First-principles data

We ran r2SCAN+U+rVV10 on the ilmenite-type MnMgO₃ (0001) surface and found that its electron affinity χ from a semilocal functional is 3.30 eV and its ionization energy (IE) calculated with a semilocal XC functional is 5.92 eV.
We ran r2SCAN+rVV10 on the trigonal PbAs₂O₆ (0001) surface (P3̄1m) and found that its electron affinity χ from a semilocal functional is 2.31 eV and its ionization energy (IE) calculated with a semilocal XC functional is 5.30 eV.
We ran r2SCAN+rVV10 on the trigonal Mo₂SeS₃ (0001) surface (P3m1) (remark: from the mean of two unlike faces) and found that its electron affinity χ from a semilocal functional is 4.39 eV and its ionization energy (IE) calculated with a semilocal XC functional is 5.19 eV.
We ran r2SCAN+rVV10 on the rhombohedral Ge₃As₂Te₆ (0001) surface (R3̄m) and found that its electron affinity χ from a semilocal functional is 4.27 eV and its ionization energy (IE) calculated with a semilocal XC functional is 4.47 eV.
We ran r2SCAN+rVV10 on the monoclinic SnRb₂TeSe₂ (1 1 1̄) surface (C2/m) (remark: about 0.6 eV more on a face of like energy) and found that its electron affinity χ from a semilocal functional is 2.98 eV and its ionization energy (IE) calculated with a semilocal XC functional is 4.70 eV.
We ran r2SCAN+rVV10 on the cubic AlK₃F₆ (1 1 0) surface (Fm3̄m) (remark: about 0.9 eV less on a face of like energy; a learned potential puts a cut that couldn't be used 0.05 J/m² lower; the crystal distorts in a learned potential) and found that its electron affinity χ from a semilocal functional is 0.76 eV and its ionization energy (IE) calculated with a semilocal XC functional is 8.19 eV.
We ran r2SCAN+rVV10 on the (110) surface of zinc-blende InP (F-43m) and found that its electron affinity χ from a semilocal functional is 4.14 eV and its ionization energy (IE) calculated with a semilocal XC functional is 5.36 eV. In experiments on the (110) surface of InP (F-43m), the electron affinity is 4.38 eV (single crystal, (110) face, photoelectric threshold minus gap) and the ionisation energy is 5.68 eV (single crystal, (110) face, photoelectric threshold).
When the (11-20) surface of CdGaSbTe (R3m) is calculated with r2SCAN+rVV10, the electron affinity χ from a semilocal functional is 4.41 eV and the ionization energy (IE) calculated with a semilocal XC functional is 4.89 eV.
When the zircon VDyO₄ (1 0 0) surface is calculated with r2SCAN+rVV10 (remark: 4f levels left out), the electron affinity χ from a semilocal functional is 4.68 eV and the ionization energy (IE) calculated with a semilocal XC functional is 8.02 eV.
We ran r2SCAN+rVV10 on the monoclinic Ba₃Si₂As₄ (0 0 1) surface (C2/c) and found that its electron affinity χ from a semilocal functional is 2.93 eV and its ionization energy (IE) calculated with a semilocal XC functional is 3.92 eV.
When the palmierite-type V₂Sr₃O₈ (101̄1) surface is calculated with r2SCAN+rVV10 (remark: about 2.0 eV more on a face of like energy; the crystal distorts in a learned potential), the electron affinity χ from a semilocal functional is 1.19 eV and the ionization energy (IE) calculated with a semilocal XC functional is 5.30 eV.
When the monoclinic WCa₃O₆ (0 0 1) surface (P2₁/c) is calculated with r2SCAN+rVV10 (remark: from the mean of two faces 1.0 eV apart; about 0.8 eV more on a face of like energy), the electron affinity χ from a semilocal functional is 2.21 eV and the ionization energy (IE) calculated with a semilocal XC functional is 5.84 eV.
When the (10-10) surface of RbLiSnF6 (P-31c) is calculated with r2SCAN+rVV10, the electron affinity χ from a semilocal functional is 2.58 eV and the ionization energy (IE) calculated with a semilocal XC functional is 9.12 eV.
We ran r2SCAN+rVV10 on the (001) surface of Tl2TeO2F4 (C2/m) (remark: the crystal distorts in a learned potential) and found that its electron affinity χ from a semilocal functional is 3.57 eV and its ionization energy (IE) calculated with a semilocal XC functional is 7.27 eV.
We ran r2SCAN+rVV10 on the monoclinic TaLaO₄ (0 1 0) surface (P2/c) and found that its electron affinity χ from a semilocal functional is 2.77 eV and its ionization energy (IE) calculated with a semilocal XC functional is 7.19 eV.
When the monoclinic Al₃YN₄ (0 1 0) surface (Cm) is calculated with r2SCAN+rVV10, the electron affinity χ from a semilocal functional is 1.08 eV and the ionization energy (IE) calculated with a semilocal XC functional is 4.04 eV.
We ran r2SCAN+rVV10 on the monoclinic Ga₂Ag₂Te₃S (1 1 0) surface (C2) and found that its electron affinity χ from a semilocal functional is 4.31 eV and its ionization energy (IE) calculated with a semilocal XC functional is 5.25 eV.
When the monoclinic SnNa₂TeO₆ (0 0 1) surface (P2₁/c) is calculated with r²SCAN (remark: about 0.4 eV more on a face of like energy), the electron affinity χ from a semilocal functional is 4.07 eV and the ionization energy (IE) calculated with a semilocal XC functional is 6.17 eV.
When the tetragonal BiAgOTe (1 0 0) surface (P4/nmm) is calculated with r2SCAN+rVV10 (remark: about 0.6 eV more on a face of like energy), the electron affinity χ from a semilocal functional is 3.93 eV and the ionization energy (IE) calculated with a semilocal XC functional is 4.30 eV.
We ran r2SCAN+rVV10 on the orthorhombic SiTe (0 1 0) surface (Cmc2₁) and found that its electron affinity χ from a semilocal functional is 4.07 eV and its ionization energy (IE) calculated with a semilocal XC functional is 4.71 eV.
When the cubic Sn₂Bi₂O₇ (1 1 0) surface is calculated with r2SCAN+rVV10 (remark: the crystal distorts in a learned potential), the electron affinity χ from a semilocal functional is 3.30 eV and the ionization energy (IE) calculated with a semilocal XC functional is 6.41 eV.
We ran r²SCAN on the ilmenite-type NbLiO₃ (0001) surface (R3̄) and found that its electron affinity χ from a semilocal functional is 2.45 eV and its ionization energy (IE) calculated with a semilocal XC functional is 6.97 eV. In the lab, NbLiO3 (R3c) shows an electron affinity of 1.5 eV.
When the tetragonal KClF₄ (1 0 0) surface (I4/mcm) is calculated with r2SCAN+rVV10, the electron affinity χ from a semilocal functional is 3.71 eV and the ionization energy (IE) calculated with a semilocal XC functional is 7.70 eV.
When the Zn₂SiO₄ phase III (2 1 0) surface is calculated with r2SCAN+rVV10, the electron affinity χ from a semilocal functional is 4.36 eV and the ionization energy (IE) calculated with a semilocal XC functional is 7.70 eV.
We ran r2SCAN+rVV10 on the tetragonal Al₃AgAs₂Te₂ (0 0 1) surface (P4̄m2) and found that its electron affinity χ from a semilocal functional is 3.34 eV and its ionization energy (IE) calculated with a semilocal XC functional is 4.46 eV.
When the double perovskite AlSr₂SbO₆ (1 0 0) surface is calculated with r2SCAN+rVV10 (remark: from the mean of two faces 1.9 eV apart; about 0.3 eV more on a face of like energy), the electron affinity χ from a semilocal functional is 1.97 eV and the ionization energy (IE) calculated with a semilocal XC functional is 5.15 eV.
We ran r2SCAN+rVV10 on the monoclinic LaGeS₃ (1 0 2̄) surface (P2₁/c) (remark: about 0.9 eV more on a face of like energy) and found that its electron affinity χ from a semilocal functional is 2.95 eV and its ionization energy (IE) calculated with a semilocal XC functional is 5.20 eV.
We ran r2SCAN+rVV10 on the rhombohedral BiSbTe₃ (0001) surface (R3m) and found that its electron affinity χ from a semilocal functional is 4.43 eV and its ionization energy (IE) calculated with a semilocal XC functional is 4.92 eV.
We ran r2SCAN+rVV10 on the cubic K₃AsSe₃ (1 0 0) surface (P2₁3) (remark: about 0.7 eV more on a face of like energy) and found that its electron affinity χ from a semilocal functional is 1.82 eV and its ionization energy (IE) calculated with a semilocal XC functional is 4.24 eV.
When the tetragonal TmOBr (0 0 1) surface (P4/nmm) is calculated with r2SCAN+rVV10 (remark: 4f levels left out), the electron affinity χ from a semilocal functional is 2.52 eV and the ionization energy (IE) calculated with a semilocal XC functional is 7.31 eV.
We ran r2SCAN+rVV10 on the monoclinic Pb₃TeO₆ (1 1 1) surface (C2/m) (remark: a learned potential puts a cut that couldn't be used 0.10 J/m² lower) and found that its electron affinity χ from a semilocal functional is 3.21 eV and its ionization energy (IE) calculated with a semilocal XC functional is 5.41 eV.
When the (100) surface of Sr2AlNbO6 (Fm-3m) is calculated with r2SCAN+rVV10 (remark: from the mean of two faces 2.1 eV apart; about 1.6 eV more on a face of like energy), the electron affinity χ from a semilocal functional is 1.76 eV and the ionization energy (IE) calculated with a semilocal XC functional is 5.26 eV.